DFT results

1. zinc tellurite (Pnma, no. 62): r²SCANh, of the electrons alone, at long wavelengths birefringence magnitude 0.162, refraction index 2.154